zincite (ZnO), chromium substituting for zinc, net charge: +1, number of unpaired electrons: 3 / r²SCAN / off-centre shift of chromium relative to the lattice site: 0.11 Å